Simulation summary

Q: What does HISS + transition-state theory with a kT/h prefactor give for three-coordinated Si defect (2 × Si, 1 × O neighbors) near the interface of Si(001) with HfO2 (0.6 Å into the Si from interface 2, the lower (001) face of Si against HfO2, total charge -1, reaction: Si-H → H in one of that atom's back bonds) (remark: one path at one site in one model; a carrier stays in the bands, so the reacting atoms have another charge; the same calculation in HSE06 missed its lab check)?
A: The log10 of the zero-point-energy-corrected forward reaction frequency in Hz (s⁻¹) at 125 °C is -15.3 and the log10 of the zero-point-energy-corrected forward reaction frequency in Hz (s⁻¹) at 400 °C is -3.5.

Q: What does HISS + transition-state theory with a kT/h prefactor give for an ordinary bond between two Si atoms near the SiO2/Si(001) boundary in model 3 (1.6 Å into the Si from interface 1, total charge 0, reaction: Si-Si + NH3 → Si-NH2 + H-Si) (remark: one path at one site in one model; not checked against measurements)?
A: The log10 of the zero-point-energy-corrected forward reaction frequency in Hz (s⁻¹) at 125 °C is -22.7, the log10 of the zero-point-energy-corrected forward reaction frequency in Hz (s⁻¹) at 400 °C is -7.9, the decadic logarithm of the ZPVE-corrected rate constant of the reverse reaction in s⁻¹ at 125 °C is -10.2 and the decadic logarithm of the ZPVE-corrected rate constant of the reverse reaction in s⁻¹ at 400 °C is -0.6.

Q: What does HISS + transition-state theory with a kT/h prefactor give for near-interfacial V_O in an amorphous Y2O3/SiO2 bilayer, both layers amorphous (1.3 Å into the amorphous Y2O3 from interface 1, total charge 0, reaction: among the atoms of the O vacancy + H2, a step that breaks Y-O, Y-H, Y-O and Y-H and forms Y-H, Y-O, Y-H and Y-H) (remark: one path at one site in one model; a more direct path may be much lower; an end point may not be fully relaxed; more than one step, with one saddle converged; not checked against measurements)?
A: The log10 of the zero-point-energy-corrected forward reaction frequency in Hz (s⁻¹) at 125 °C is -6.4 and the log10 of the zero-point-energy-corrected forward reaction frequency in Hz (s⁻¹) at 400 °C is 1.7.

Q: What does r²SCAN + transition-state theory with a kT/h prefactor give for a Si dangling bond (backed by two C and one N) near the interface of nitrided SiO2 on 4H-SiC(11-20) (0.6 Å into the 4H-SiC from interface 1, total charge 0, reaction: Si• + H2O → Si-OH + H) (remark: one path at one site in one model; the bonds that change differ from those named; the reactants have a lower arrangement; not checked against measurements)?
A: The log10 of the zero-point-energy-corrected forward reaction frequency in Hz (s⁻¹) at 125 °C is 6.7 and the log10 of the zero-point-energy-corrected forward reaction frequency in Hz (s⁻¹) at 400 °C is 9.5.